Simulation summary

Within HSE06 on r2SCAN+rVV10 geometries, a free-standing (100) slab of tetragonal (P42/nmc) Hf₀.₅Zr₀.₅O₂ with 8 cation layers (indices in the a, b, c = 3.6, 3.6, 5.2 Å setting, Hf/Zr alternating plane by plane, after adsorption of 1 HF per side per 37 Å² cell) (remark: not checked against measurements) is found to have an energy of the uncleaved crystal above the bulk monoclinic phase (space group P21/c) of 124.3 meV per cation.